Computed values

tetragonal YPdHgGe2 in #119, lattice parameters set to YPdZnGe2 values by PBEsol+SOC -> density of states within about 0.2 eV of the Fermi energy 0.213 states/eV per atom
La2NiZn in Amm2, +1.5% biaxial strain in the (001) plane by GGA-PBEsol -> lowest ω_opt(Γ) (< 0 if imaginary) 44.25 cm⁻¹
SrMg2Ti2O7 in Imm2, at 8 GPa by HSE -> cell volume per atom 10.5 A^3/atom
cubic Ca2Si by r²SCAN -> calculated bandgap 0.78 eV [experiment: Ca2Si (Pnma): band gap 0.9 eV (298 K, from conductivity slope or optical absorption edge, not stated which)]
GeSi3O8 in Cmmm by PET-MAD-S 1.6 (machine-learned potential) -> κ_l,avg (300 K) 43.75 W/m-K, lattice thermal conductivity (κ_xx + κ_yy + κ_zz)/3 at 300 K with one isotope per element 45.44 W/m-K
orthorhombic CsLi2Bi in #59 by DFT-LDA -> cell volume per atom 30.9 A^3/atom
tetragonal Sr4BaS5 in #139 by evGW@r2SCAN -> calculated bandgap 4.19 eV
tetragonal LaYMo2B2N2 in #99 by HSE -> calculated bandgap 0.00 eV